Na2AlNiO4 (P2/m) (2 GPa) was studied in DFT-HSE06 (remark: not the ground state), where its net moment equals 0.00 μB/atom.

Within DFT-r2SCAN, CsMnVF6 (P-31m) is found to have a net moment of 0.78 μB/atom.

MnTiF6 (Fm-3m) was studied in SOGGA, where its net moment equals 0.62 μB/atom.

Within DFT-HSE06, Cs2VF2I4 (I4/mmm) is found to have a net moment of 0.11 μB/atom.

Within BEEF-vdW, Pt2Co5Ni3 (P3m1) (20 GPa) is found to have a net moment of 1.11 μB/atom.

In the lab, unstrained Mn4N (Pm-3m) shows a saturation moment per atom of 0.24 μB (net moment per unit cell of Mn4N). Mn4N (Pm-3m) ([111] axis strained uniaxially by +0.8%) was studied in DFT-HSE06, where its net moment equals 3.07 μB/atom.

CrS (P63/mmc) (+2.4% biaxial strain in the (0001) plane) was studied in DFT-PBEsol, where its net moment equals 0.00 μB/atom.

Mn2B3 (Cmcm) (ferromagnetic (001) planes stacked antiferromagnetically) was studied in HSE12s, where its net moment equals 0.00 μB/atom.

Within DFT-r2SCAN, Ta3Nb2Fe (Cmmm) (ferromagnetic (110) planes stacked antiferromagnetically) is found to have a net moment of 0.00 μB/atom.

Na3Mn2BiO6 (C2) (+2.25% biaxial strain in the (001) plane, other dimensions held) was studied in DFT-HSE06, where its net moment equals 0.00 μB/atom.

Within PBEsol+SOC, FeIr4In3 (P4/mmm) is found to have a net moment of 0.50 μB/atom.

Within vdW-DF-C09, TaFe4Au (F-43m) is found to have a net moment of 1.03 μB/atom.

Within PBEsol+SOC, UNiSb2 (P4/nmm) (remark: not the ground state) is found to have a net moment of 0.32 μB/atom.

As measured, unstrained Ni (fcc, Fm-3m) has a saturation moment per atom of 0.61 μB. hexagonal close-packed Ni (biaxially strained by -3% in the (10-10) plane, cell otherwise fixed) was studied in LDA (VWN), where its net moment equals 0.57 μB/atom.

DyLi2Pb (Fm-3m) (in the DyPd2Pb lattice) was studied in DFT-PBEsol, where its net moment equals 1.13 μB/atom.

FePt4Ni4 (I4/mmm) (-0.8% uniaxial strain along [100]) was studied in DFT-PBEsol, where its net moment equals 0.76 μB/atom.

CsReCl6 (R-3m) (at 2 GPa) was studied in DFT-r2SCAN, where its net moment equals 0.25 μB/atom.

LaFeIrSn2 (I-4m2) was studied in DFT (LDA) (remark: not the ground state), where its net moment equals 0.40 μB/atom.

HgNiC4N4S4 (I-4) was studied in MS-B86bl, where its net moment equals 0.14 μB/atom.

Ba2PrRuO6 (P4/mmm) was studied in DFT-HSE06, where its net moment equals 0.30 μB/atom.

Fe4Ni3Pt2 (Imm2) was studied in DFT-r2SCAN, where its net moment equals 1.69 μB/atom.

Cs3Fe2NiF9 (C2) was studied in DFT-r2SCAN, where its net moment equals 0.13 μB/atom.

Hf2MnSe3S3 (Cm) (on the lattice of Ti2MnSe3S3) was studied in rVV10, where its net moment equals 0.31 μB/atom.

Within DFT-r2SCAN, Fe2PtAu3Ir2 (Pmmm) (-0.8% isotropic strain within the (010) plane) is found to have a net moment of 1.13 μB/atom.